r²SCAN+rVV10 run on MeOH adsorbed on bare Ge(100), with buckled dimers (p(2×2)), 0.78 intact molecules per nm² finished: shortest bond from adsorbate O to surface Ge = 2.13 angstrom, largest C-O bond length change upon adsorption = 0.032 angstrom, largest O-H bond length change upon adsorption = 0.009 angstrom, largest C-H bond length change upon adsorption = -0.006 angstrom